DFT results

At the MACE-MPA-0 (machine-learned potential) level, In_Bi in Au4SnBi [R3] (1 in 4) shows a substitution energy E_sub of -0.18 eV. At the r2SCAN meta-GGA level, Hg_Cu (site 1 of 2) in Cu3PTe4 [I-42m] (1 in 12) shows a substitution energy E_sub of 0.38 eV.